{"compound": "bare tetragonal SrTiO3(001), TiO2-ended", "system": "ordered monolayer of the amine C4H11N (R-NH2 → RNH2*, R = butyl), 3.3 molecules per nm², 1 per cell", "method": "r2SCAN+rVV10 on rev-vdW-DF2 geometries", "remark": "not checked against measurements", "ΔE_rxn per molecule (vs uncoated surface + gas, negative if favourable) [eV]": -1.58}
{"compound": "Ga-Zn-O in the amorphous phase (Ga:Zn at. ratio 1:1)", "system": "Ga atom (bonded to 4 O; to 5 O without the defect; 3.05 Å from the defect) at an O vacancy holding one H (charge -1; as H on metal; the missing O was bonded to 1 Ga and 3 Zn; nearest metals Ga at 1.8 Å, Zn at 2.6 Å, Zn at 2.6 Å, Zn at 2.7 Å and Ga at 2.8 Å)", "method": "HSE06 on r2SCAN geometries", "remark": "such values missed their lab check; a learned potential made the glass; metals trap two of the electrons; includes a lasting rearrangement of the glass", "C_Q (e²qQ/h) of ⁷¹Ga [MHz]": 22.8}
{"compound": "GaAs", "space_group": "F-43m", "system": "Si on As's site at the Ga core of the Frank partial of vacancy type, Burgers vector 1/3⟨111⟩, line along ⟨110⟩, fault plane (111), lowest core structure found, one defect per 16.0 Å of line", "method": "HSE06 on r2SCAN geometries", "remark": "the same calculation in r2SCAN missed its lab check in Si; includes the potential of a charged line, which depends on the cell", "Eb to the dislocation (q = -1, Eb > 0 attractive) [eV]": 0.27}
{"compound": "clean (110) surface of GaP", "system": "reaction Sb(CH3)3(g) → Sb(CH3)2* + CH3* (dissociative adsorption; Sb(CH3)2 goes to the P atom and CH3 to the Ga atom) at two bonded surface atoms (bare Ga and bare P), calculated in a cell of 1.25 square nanometers", "method": "r2SCAN+rVV10", "remark": "its k-points omit Γ, so the gap may be too wide", "position of the slab's highest filled level on the vacuum scale prior to the reaction step [eV]": -5.79, "energy of the slab's lowest unoccupied state relative to the vacuum level before reaction [eV]": -3.92}
{"compound": "hafnon (hafnium orthosilicate)", "system": "Al_Si-Ti_Hf associate, charge 0, spin 1/2, about Cs symmetry, nucleus: O with 1 Al at 1.83 Å, 1 Ti at 2.12 Å and 1 Hf at 2.41 Å, with the most spin", "method": "HSE06", "¹⁷O Fermi contact term [MHz]": -50.9, "A_dip(¹⁷O) (A∥ = A_iso + 2A_dip) [MHz]": -128, "¹⁷O CQ [MHz]": -14.5, "η_EFG": 0.32, "Voronoi spin population of the atom [electrons]": 0.874, "l = 0 projected spin population in the atom's PAW sphere [electrons]": 0.013}
{"compound": "SnCl₄ + CH₃SH → Sn(CH₃S)Cl₃ + HCl (gas-phase protonolysis)", "method": "ωB97M-V//ωB97X-D3(BJ)", "Eckart tunneling coefficient of the highest-lying transition state at 100 °C": 1.5, "Eckart tunneling coefficient of the highest-lying transition state at 200 °C": 1.3, "Eckart tunneling coefficient of the highest-lying transition state at 300 °C": 1.2, "Eckart tunneling coefficient of the highest-lying transition state at 400 °C": 1.1}
{"compound": "surface-chlorinated monoclinic HfO₂(-111) (Cl coverage: 9.2 atoms/nm²)", "system": "ligand transfer Cl* + Zn(CH3)2 → CH3* + ZnCl(CH3), which hands CH3 to a top Hf atom (originally bonded to 4 O and 3 Cl), simulation cell with a 1.31 nm² cross-section parallel to the surface", "method": "rev-vdW-DF2//r2SCAN+rVV10", "remark": "not checked against measurements; includes the strain of a crowded layer", "E_ads of the reactant prior to reaction (more negative = stronger binding) [eV]": -0.31, "energy change of reaction at infinite separation of reactants and products, using the lowest-energy form of the surface found [eV]": 0.47}
{"compound": "wurtzite aluminum nitride", "system": "Ge_Al-O_N associate, charge +1, spin 1/2, about Cs symmetry, nucleus: Al with 4 N at 1.87 to 1.90 Å, 6.31 Å from the atom with the most spin, mean of 2 alike", "method": "PBEsol on HSE06 geometries", "remark": "this charge is never the stable one; rough, as it's sensitive to the k-mesh; the isotropic part lacks core polarization", "²⁷Al isotropic hyperfine coupling constant [MHz]": 8.88, "axial part b of the aluminum-27 hyperfine interaction (A∥ = A_iso + 2b) [MHz]": -0.16}
{"compound": "amorphous phase of In-Ga-Zn-O with 1:1:4 cation stoichiometry", "system": "metal with a share of the trapped electrons at an O vacancy (charge 0)", "method": "HSE06 on r2SCAN geometries", "remark": "such values missed their lab check; a learned potential made the glass", "average absolute value of e²qQ/h (C_Q) for ⁶⁷Zn at 22 such sites occupied by zinc [MHz]": 20.0, "⁶⁷Zn C_Q magnitude (min of 22 Zn sites) [MHz]": 5.3, "maximum magnitude of the ⁶⁷Zn quadrupolar coupling constant C_Q over 22 sites where that atom is Zn [MHz]": 40.2, "standard deviation (1σ) of the magnitude of the ⁶⁷Zn quadrupolar coupling constant C_Q over 22 Zn sites [MHz]": 9.2}
{"compound": "the reaction Ti(CH3)2Cp2* → Ti(CH3)2(Cp)* + (Cp)* on Si-terminated C54-TiSi2(111) precovered with 3.9 N(CH3)2 per nm²", "system": "1.82 nm² cell", "method": "RPBE//rev-vdW-DF2", "remark": "the search may have missed a lower arrangement of the layer; a lower path may have been missed; only an estimate, as no saddle converged; the reactant is unbound in this method, so this means little", "ETS − EIS, with the adsorbed reactant as initial state [eV]": 3.04}
{"compound": "reaction Si2H6* → 2 SiH3* on Si-terminated IrSi(011) (axes b < a < c) precovered with 2.5 CH2CHCH2 per nm²", "system": "1.57 nm² of surface per periodic cell", "method": "rev-vdW-DF2", "remark": "this method missed its lab check on clean surfaces' barriers; the path may rise further; only an estimate, as no saddle converged", "reverse reaction barrier with respect to separately adsorbed products [eV]": 3.22}
{"compound": "In-Ga-O in the amorphous phase (In:Ga at. ratio 1:5)", "system": "Ga atom (bonded to 5 O at 1.81 to 2.27 Å), pristine, quenched model 5", "method": "r2SCAN with semicore states", "remark": "such values missed their lab check; a learned potential made the glass", "C_Q (e²qQ/h) of ⁷¹Ga [MHz]": 25.7}